Calculated properties

Q: What does band alignment (HSE06, as a correction to r2SCAN+rVV10) give for Al1 As1 Cd1 Se1(010) surface [No. 29] (against: water)?
A: The margin for making hydrogen at pH 7 by HSE06 is 0.64 eV, the margin for making oxygen at pH 7 by HSE06 is 0.39 eV and the limiting margin for splitting neutral water by HSE06 at the most stable face is 0.39 eV.